HSE06 hybrid DFT gives an oxygen interstitial defect in β-Si3N4 (charge -1, spin 1/2, about Cs symmetry, nucleus: N with 3 Si at 1.72 to 1.79 Å, 2.18 Å from the atom with the most spin) (remark: this charge is never the stable one) a net p spin on the atom (in its PAW sphere) of 0.133 electrons.

HSE06 hybrid DFT gives Li on Zn's site next to N on O's site in InGaZnO4 [P2/m] (with its cations ordered, in its lowest form at each charge) (remark: the supercell may bias an open shell's anisotropy; not checked against measurements) a slope of the formation energy with tensile biaxial strain in the (001) plane (charge -1, Fermi level at the valence band top) of -53 meV/% and a slope of the formation energy with tensile strain under uniaxial stress along [100] (charge -1, Fermi level at the valence band top) of -8 meV/%.

ωB97X-D3(BJ) predicts that the activated complex in the gas-phase protolytic reaction between SiHCl3 and CH3CH(CH3)OH that yields SiHCl2OCH(CH3)2 and HCl (singlet-state reaction) has a Si-Cl distance (breaking bond) of 2.60 Å, a Si-Cl Mayer bond order (breaking bond) of 0.50, a H-O distance (breaking bond) of 1.07 Å, a H-O Mayer bond order (breaking bond) of 0.63, a Si-O distance (forming bond) of 1.75 Å and a Si-O Mayer bond order (forming bond) of 0.85.

rev-vdW-DF2//r2SCAN+rVV10 gives the reaction [C5H7N2]* + Ru(tmm)(CO)3 → [C5H7N2]Ru(tmm)(CO)2* + CO (Ru(tmm)(CO)3 = tricarbonyl(trimethylenemethane)ruthenium) at a full inhibitor layer of 1,3-dimethylimidazol-2-ylidene (bound by IMe → C5H7N2* + ½ H2; 3.8 per nm²), less one molecule per cell, on pristine Ru(0001) (1.57 nm² supercell) (remark: not checked against measurements; the top may be a constrained point on the way into the layer) a transition-state energy (relative to the separated reactants) of 1.17 eV.

a collision-limit estimate on r2SCAN-D4//PBE0-D3(BJ) predicts that the gas-phase reaction MoF5I → MoF5 + I (remark: not checked against measurements) has a log10 of an upper bound on the high-pressure rate constant in s⁻¹ (200 °C) of 5.5, a log10 of an upper bound on the high-pressure rate constant in s⁻¹ (300 °C) of 7.5 and a log10 of an upper bound on the high-pressure rate constant in s⁻¹ (400 °C) of 9.0.

r2SCAN+rVV10 predicts that SiMe4 adsorbed on bare Cu(111) (adsorbed as the whole molecule, 1.14 per square nanometre) has a shortest nonbonded distance from adsorbate H to surface Cu of 2.37 Å.

PBEsol + harmonic transition-state theory on rescaled r2SCAN geometries and vibrations gives migration of the boron interstitial in RuAl [Pm-3m] (remark: not checked against measurements) a log10 of the diffusivity in m²/s (100 °C) of -24.0, a log10 of the diffusivity in m²/s (400 °C) of -15.8, a log10 of the diffusivity in m²/s (800 °C) of -12.0, an activation energy of diffusion (Arrhenius slope at 400 °C) of 1.37 eV and a log10 of the diffusion prefactor D0 in m²/s (400 °C) of -5.6.

HSE06 on r2SCAN geometries gives the extrinsic-type stacking fault on the (0001) plane of InN [P63mc] (with a periodicity of 54 Å) a calculated band gap narrowing of 0.126 eV, a valence band edge relative to the perfect crystal's of 0.078 eV, a conduction band edge relative to the perfect crystal's of -0.048 eV and a calculated band gap without the fault of 0.679 eV.

ωB97M-V/SMD//B3LYP-D4 predicts that the Si-H cleavage reaction between F⁻(aq) and the SiH2(GeH3)-H cluster model of SiGe (plus 3 explicit H2O, etchant conc. 1 M, proceeding associatively) (remark: this method missed its lab check) has an electronic energy of the reactant complex relative to the separated reactants of -19.2 kJ/mol, an electronic energy of the first transition state relative to the separated reactants (Si-F forms) of -6.1 kJ/mol, an electronic energy of the intermediate relative to the separated reactants (adduct) of -14.0 kJ/mol, an electronic energy of the second transition state relative to the separated reactants (Si-H breaks and H transfer) of 63.0 kJ/mol and an electronic energy of the product complex relative to the separated reactants of -62.5 kJ/mol.

ωB97M-V/SMD//B3LYP-D4 gives the third transition state in the aqueous cleavage of the Si-N bond of SiF3-N(SiH3)2 (a cluster model of silicon nitride) by water (helped by NH4⁺) (3 further explicit waters, etchant at 1 mol/L, associative path; at this point: H transfer) a Si-N Wiberg bond order (bond to the leaving group) of 0.60, an intrinsic atomic orbital charge on the central Si of 1.97 e and an intrinsic atomic orbital charge on the leaving N of -1.22 e.

one-shot HSE06 on r2SCAN+rVV10 orbitals and geometries gives an unsupported (0001) nanosheet of 4 cation layers taken from the wurtzite polymorph of ZnO (P6_3mc) (2×2 supercell, 2 F⁻ adsorbed on the positive surface and as many H⁺ on the negative surface per 36 Å² cell) (remark: not checked against measurements; sensitive to the arrangement of H; the k-mesh can miss a band edge) an electron affinity (from the bulk band edge, polarization's positive face) of 5.31 eV and an electron affinity (from the bulk band edge, polarization's negative face) of 3.44 eV.

r2SCAN meta-GGA gives the 30-degree Shockley partial in ZnTe [F-43m] (b = 1/6⟨112⟩, line direction ⟨110⟩, slip plane (111), lowest-energy core found, periodic dislocation dipole, core separation 21 Å) (remark: not checked against measurements) a core energy (core radius b, mean of the Te and Zn cores) of 0.120 eV/Å, a line energy (core, elastic and stacking fault parts, mean of the Te and Zn cores) of 0.282 eV/Å, a prelogarithmic elastic factor of 0.082 eV/Å and an excess volume per unit length (mean of the Te and Zn cores) of 1.8 Å³/Å.

scalar-relativistic ωB97M-V gives an isolated system of one neutral strontium atom and one neutral hafnium atom (lowest electronic state found, head-on collision, vs. center-of-mass energy) (remark: not checked against measurements; lacks spin-orbit coupling, which matters here) a distance of closest approach (at 1 eV) of 2.551 Å, a distance of closest approach (at 3 eV) of 2.157 Å, a distance of closest approach (at 10 eV) of 1.802 Å, a distance of closest approach (at 30 eV) of 1.499 Å and a distance of closest approach (at 100 eV) of 1.192 Å.

ωB97M-V//ωB97X-D3(BJ) predicts that gas-phase elimination of an atomic oxygen anion from IrO2I⁻ to leave IrOI (remark: not checked against measurements; unsure, as CCSD(T) disagrees; includes a large, rough spin-orbit shift; a ground state's spin is unsure; spin-contaminated) has a dissociation energy at 0 K of 6.17 eV.

r2SCAN + spin-orbit coupling predicts that L12 TaIr3 (r2SCAN lattice parameters and atomic positions) has a ballistic conductance per area (across the (001) plane) of 0.535 ×10¹⁵ S/m², a ballistic conductance per area (across the (110) plane) of 0.507 ×10¹⁵ S/m² and a ballistic conductance per area (across the (111) plane) of 0.517 ×10¹⁵ S/m².

HSE06-D3(BJ)//r2SCAN+rVV10 predicts that the etch step (*GeF)(*Si)2SiF + HF(g) → (*GeF)(*Si)SiF2 + *SiH (HF breaking the Si-Si back bond) on (2×1)-reconstructed Si0.5Ge0.5(100) surface with each dimer atom terminated by one fluorine atom (reacting Si initially bonded to F (1.60 Å), Si (2.35 Å), Si (2.36 Å) and Ge (2.47 Å), breaking the 2.36 Å bond, cell area 1.22 nm²) (remark: r2SCAN+rVV10 missed its lab check on barriers; one random arrangement of the alloy) has an activation barrier (from the adsorbed state) of 1.74 eV, a transition-state energy (relative to the separated reactants) of 1.26 eV and a reverse barrier of 1.95 eV.

scalar-relativistic PBE0 gives an isolated pair of neutral Ga and Cd atoms (lowest electronic state found, relative to the separate atoms) (remark: not checked against measurements) an interaction energy (2.2 Å apart) of 0.659 eV, an interaction energy (2.4 Å apart) of 0.004 eV and an interaction energy (2.6 Å apart) of -0.258 eV.

r2SCAN+rVV10 predicts that wurtzite AlN doped with 33.3% Sc on the cation sites ((0001) film, 0% epitaxial strain, one Al32Sc16N48 SQS supercell, single-domain state) (remark: not checked against measurements) has a piezoelectric constant e33 of 2.52 C/m², a piezoelectric constant e31 of -0.75 C/m², a piezoelectric constant e15 of -0.24 C/m² and a piezoelectric constant e31,f of a clamped film of -2.38 C/m².

RPBE//rev-vdW-DF2 gives MoBr4* → MoBr3* + Br* on Mo(110) precovered with 8.0 N/nm² (surface cell area 1.12 nm²) (remark: this method puts whole depositions too far uphill; the layer rearranges into a higher form than its reference, and a lower one may exist; an adsorbed state may be short-lived; it may split as it lands) a reaction energy (each species adsorbed separately) of -0.34 eV.

scalar-relativistic LDA predicts that an isolated system of one neutral helium atom and one neutral lutetium atom (lowest-energy state found, with respect to the isolated atoms) (remark: not checked against measurements) has an interaction energy (2.4 Å apart) of 0.113 eV, an interaction energy (2.6 Å apart) of 0.065 eV, an interaction energy (2.8 Å apart) of 0.032 eV, an interaction energy (3 Å apart) of 0.010 eV and an interaction energy (3.25 Å apart) of -0.006 eV.

HSE06 hybrid DFT gives N vacancy close to the GaN(0001)/Al2O3 interface (6.1 Å into the GaN from interface 2, the N face, (000-1), of GaN against Al2O3, at a site bonded to 4 Ga, Fermi level at the VBM of GaN, against N2 molecules) (remark: one site in one model; not checked against measurements) a formation energy (charge +2) of 0.52 eV, a formation energy (charge +1) of 1.06 eV, a formation energy (charge 0) of 4.10 eV and a formation energy (charge -1) of 7.22 eV.

rev-vdW-DF2 on r2SCAN+rVV10 geometries gives the reaction Si-O + H2O → Si-OH + H-O of one molecule with one Si-O bond in ZrSiO4 (amorphous) (at one 1.64 Å bond of the attacked SiO4 unit, selected for low transition-state energy, the leaving O bound to 1 Si and 2 Zr at 100° and 137° from the bond) (remark: not checked against measurements; a learned potential made the glass; other bonds change too; the search is unsure in glasses with a metal) an energy of the molecule beside the bond before it reacts (relative to the free gas and the empty glass) of -1.04 eV.

HSE06 hybrid DFT gives a defect pair of a fluorine interstitial defect and an aluminum dopant on a hafnium site in m-HfO2 (charge -1, spin 1/2, about C1 symmetry, nucleus: Hf with 7 O at 2.06 to 2.36 Å and 1 F at 2.20 Å, 2.24 Å from the atom with the most spin) (remark: this charge is never the stable one; the isotropic part lacks core polarization) a principal ¹⁷⁷Hf hyperfine value (smallest in size) of -10.2 MHz, a principal ¹⁷⁷Hf hyperfine value (middle in size) of -11.5 MHz and a principal ¹⁷⁷Hf hyperfine value (largest in size) of -12.3 MHz.

HSE06 on r2SCAN geometries predicts that a Zn atom (neighbours O at 1.87, 1.88 and 1.94 Å; H at 1.66 Å; nearest metal Zn at 3.06 Å; 1.66 Å from the defect) at interstitial H (charge 0; as H on metal; nearest metals Zn at 1.7 Å, Zn at 1.7 Å, Zn at 2.8 Å, Zn at 3.0 Å and Zn at 3.1 Å) in amorphous phase of In-Ga-Zn-O with 1:3:6 cation stoichiometry (remark: a learned potential made the glass; the structure isn't a minimum in HSE06; this form is never the stable one in HSE06) has a net s spin on the atom (in its PAW sphere) of -0.011 electrons, a net p spin on the atom (in its PAW sphere) of 0.019 electrons and a net d spin on the atom (in its PAW sphere) of 0.054 electrons.